DFT results

transition-state theory on r²SCAN+rVV10 (no better than guessing on published processes) predicts that the initial uptake of HfCl4 after the inhibitor methanethiol (100 Pa; a layer with a one-molecule gap in each cell wherever it stays) on clean Cu(111) vs. amorphous SiO2 with 4.1 OH/nm² (gas-phase precursor at a pressure of 10 Pa) (remark: this method missed its lab check on sticking probabilities; first steps on ideal surfaces, not a film's selectivity; one patch of a glass that a learned potential made; the slab has a lower form; this approach missed its lab check on selectivity) has a lg of the substrate-to-substrate uptake rate ratio, Cu(111) divided by SiO2, T = 150 °C of 0.0.